Calculations on monoclinic PbNb2O6 (space group C2/m) with HSEsol yield a bulk modulus B of 103 GPa.
With DFT (r2SCAN), we obtain for orthorhombic GeTe2 (space group Fdd2) an a-axis lattice constant of 13.58 Å, a unit cell dimension b of 25.95 Å, a unit cell dimension c of 7.813 Å, a mass per unit volume of 4.746 g/cm³, a mean nearest-neighbor separation of 2.595 Å and a shortest Ge–X distance (X in the first shell) of 2.588 Å.
With DFT (PBEsol), we obtain for trigonal In2Ga2NSb3 (space group P3m1) (remark: without LO-TO splitting) a highest-frequency Γ mode without LO–TO splitting of 523 cm^-1.
Calculations on tetragonal CoAl5 (space group I4/mcm) with DFT (PBEsol) yield an electron-phonon resistivity at 300 K of 33.5 uOhm cm.
With hybrid DFT (HSE06), we obtain for tetragonal GaAlNAs (space group P-4m2) (in the unit cell of GaAlNP) a computed band gap of 0.00 eV.
With PET-OMat-S (machine-learned potential), we obtain for tetragonal La3AuGa2 (space group P4/mmm) an E_form of -0.64 eV per atom.
With TPSSh, we obtain for h-MgO (-0.75% (11-20) biaxial strain) a computed lowest direct band-gap energy E_dir of 4.383 eV, a strain energy per atom of 0.848 meV per atom and an average of the two in-plane principal stresses (tension taken as positive) of -1.422 GPa. In experiments on unstrained MgO (Fm-3m), the band gap is 7.67 eV (ground-state structure, not zinc-blende).
With DFT (PBEsol), we obtain for monoclinic In6AsP2Sb3 (space group C2/m) (remark: without LO-TO splitting) a highest-frequency Γ mode without LO–TO splitting of 230 cm^-1.
With SevenNet-0+D3(BJ) (machine-learned potential), we obtain for rhombohedral CaAgSeCl (space group R-3m) an elastic tensor component C44 of 23.12 GPa and a Poisson's ratio (Hill) of 0.330.
With DFT (r2SCAN), we obtain for trigonal MgHgZn2S4 (space group P3m1) (remark: without LO-TO splitting) a highest-frequency Γ mode without LO–TO splitting of 380 cm^-1.
Calculations on trigonal SnGe2O6 (space group P-31m) with DFT (PBEsol) (remark: without LO-TO splitting) yield a highest-frequency Γ mode without LO–TO splitting of 718 cm^-1.
Calculations on Zn4SSe3 (space group I-42m) (-1% uniaxial strain along [001]) with DFT (LDA) yield a volume per atom of 21.4 Å³/atom.
With SevenNet-l3i5 (machine-learned potential), we obtain for rhombohedral Mo2Si3C5 (space group R3m) (-0.5% axial strain in the [0001] direction) a volume per atom of 11.4 Å³/atom.
With DFT (PBEsol), we obtain for hexagonal MgCuGa (space group P-62m) a computed band gap of 0.00 eV.
Calculations on cubic MgYRhCu (space group F-43m) with PET-OMat-S (machine-learned potential) (remark: without LO-TO splitting) yield a highest-frequency Γ mode without LO–TO splitting of 238 cm^-1.
Calculations on monoclinic Mg3ZnS3Te (space group Pm) with DFT (PBEsol) yield a computed band gap of 1.97 eV.
Calculations on triclinic Cs6B2AsP3 (space group P1) with MACE-MPA-0 (machine-learned potential) yield an E_form of -0.41 eV per atom.
Calculations on orthorhombic Ta2ZrMoC4 (space group Pmmm) with DFT (PBEsol) yield a softest optical mode frequency at q = 0 (negative if unstable) of 108.7 cm^-1.
With DFT (PBEsol), we obtain for Sr2MgSb2 (space group Cmc21) (remark: without LO-TO splitting) a highest-frequency Γ mode without LO–TO splitting of 253 cm^-1.
With PET-OMat-S+D3(BJ) (machine-learned potential), we obtain for monoclinic Mg2V2I3Br5 (space group Cm) (remark: not the ground state) a volume per atom of 28.2 Å³/atom.
With hybrid DFT (HSE06), we obtain for triclinic SnZrICl5 (space group P1) (remark: doubtful: this method may have relaxed the cell to another structure than the given one) an orientationally averaged effective hole mass (harmonic average) of 1.545 m₀ and a largest normal-mode wavenumber at the simulation cell's Brillouin-zone center of 352.0 cm^-1.
Calculations on rhombohedral Nb2N (space group R-3m) with SOGGA yield an in-plane ρ0 × λ (⊥ c) of 8.986 10⁻¹⁶ Ω m² and a ρ0λ along c of 7.994 10⁻¹⁶ Ω m².
With r2SCAN+D3(BJ)-ATM, we obtain for trigonal Ba2SrAl2MoO9 (space group P-3m1) an E_form of -3.04 eV per atom.
Calculations on hexagonal CuCo5 (space group P-62m) with DFT (r2SCAN) (remark: without LO-TO splitting) yield a highest-frequency Γ mode without LO–TO splitting of 287 cm^-1.
Calculations on orthorhombic SrVNO2 (space group Ima2) with hybrid DFT (HSE06) yield a volume per atom of 11.9 Å³/atom.
With DFT (PBEsol), we obtain for rhombohedral ordered Sn0.3Ge0.1Si0.6 (space group R3m) (+3.38% shear deformation between [0001] and [11-20]) (remark: without LO-TO splitting) a highest-frequency Γ mode without LO–TO splitting of 453 cm^-1.
With PET-OMAD-S (machine-learned potential), we obtain for trigonal Ba3Zn2 (space group P-3m1) a shear modulus (VRH average) of 9.01 GPa, a VRH-averaged elastic modulus E of 22.76 GPa, an elastic tensor component C11 of 27.62 GPa, an elastic tensor component C12 of 10.69 GPa, an elastic tensor component C13 of 10.24 GPa and an elastic tensor component C33 of 26.35 GPa.
With DFT (r2SCAN), we obtain for hexagonal CsGdO2 (space group P63/mmc) a maximum atom-resolved spin moment of 6.750 μB.
With DFT (r2SCAN), we obtain for trigonal CaSn2Se3 (space group P-3m1) an orientationally averaged effective hole mass (harmonic average) of 0.171 m₀.
With DFT (r2SCAN), we obtain for tetragonal AgCd2InS4 (space group I-42m) (-4.5% (001) biaxial strain) (remark: doubtful) a relative permittivity εr (electronic contribution, averaged over directions) of 6.116 and an orientationally averaged refractive index in the long-wavelength limit of 2.473.
Calculations on monoclinic HgP2 (space group C2/m) with DFT (r2SCAN) yield a density of states within about 0.2 eV of the Fermi energy of 0.351 states/eV per atom and a mean Fermi velocity ⟨vF⟩ of 7.627 10⁵ m/s.
With rVV10, we obtain for NaSnBr3 (space group Cmc21) (+1% biaxial strain in the (010) plane) a strain energy per atom of 0.493 meV per atom and an average of the two in-plane principal stresses (tension taken as positive) of 0.242 GPa.